## BeIn₂GeN₄ (space group No. 31), (110)-oriented surface
r²SCAN+rVV10 results
ionization potential: 5.48 eV

## Ag₂ZnIn₂S₅ (space group No. 20), (011)-oriented surface
r²SCAN+rVV10 results
ionization potential: 6.07 eV

## 2H-LiTaS₂ (space group No. 194), (0001)-oriented surface
r²SCAN results
ionization potential: 1.99 eV

## GaMoO4 (space group I41md), (100) surface
r²SCAN+U+rVV10 results
ionization potential: 6.11 eV

## Sc₃ZrO₆ (space group No. 206), (111)-oriented surface
r²SCAN+rVV10 results
ionization potential: 3.51 eV

## BaZnP₂O₇ (space group No. 2), (010)-oriented surface
r²SCAN+rVV10 results
ionization potential: 6.83 eV

## TbCu₃Te₃ (space group No. 58), (101)-oriented surface
r²SCAN results
remark: 4f levels left out
ionization potential: 4.75 eV

## TiSn3O8 (space group Immm), (001) surface
r²SCAN results
ionization potential: 7.81 eV

## AgGa₅Te₈ (space group No. 111), (001)-oriented surface
r²SCAN+rVV10 results
ionization potential: 4.70 eV

## CaGeI₄ (space group No. 12), (100)-oriented surface
r²SCAN+rVV10 results
ionization potential: 6.34 eV

## TlBC4N4 (space group I41/a), (101) surface
r²SCAN+rVV10 results
ionization potential: 7.80 eV

## AgIrS₂ (space group No. 166), (011̄2)-oriented surface
r²SCAN results
ionization potential: 5.24 eV

## Ba₅V₅O₁₄ (space group No. 164), (112̄0)-oriented surface
r²SCAN results
ionization potential: 3.13 eV

## ordered Hg₀.₂₅Zn₀.₇₅O (space group No. 31), (010)-oriented surface
r²SCAN results
ionization potential: 5.90 eV

## α-Gd₂Mo₃O₁₂, (010)-oriented surface
r²SCAN+U+rVV10 results
ionization potential: 7.97 eV

## La₃AsN₂ (space group No. 59), (001)-oriented surface
r²SCAN results
ionization potential: 2.42 eV

## KLi6TaO6 (space group R-3m), (10-11) surface
r²SCAN+rVV10 results
ionization potential: 3.87 eV

## rock-salt YN (space group Fm-3m), (100) surface
r²SCAN+rVV10 results
ionization potential: 3.39 eV

## ZnTe (space group No. 181), (101̄2)-oriented surface
r²SCAN+rVV10 results
ionization potential: 5.42 eV
experimental value: ZnTe (F-43m): ionisation energy 5.79 eV

## K2Mg3SiP4 (space group C222), (010) surface
r²SCAN results
ionization potential: 2.53 eV

## AgCu₇Ga₈O₁₆ (space group No. 12), (120)-oriented surface
r²SCAN results
ionization potential: 4.95 eV

## GdAlF₆ (space group No. 225), (100)-oriented surface
r²SCAN results
ionization potential: 9.82 eV

## orthorhombic perovskite CaZrO₃, (201)-oriented surface
r²SCAN results
ionization potential: 4.21 eV

## ordered Tl₃Te₁.₅S₀.₅ (space group No. 14), (010)-oriented surface
r²SCAN results
ionization potential: 4.51 eV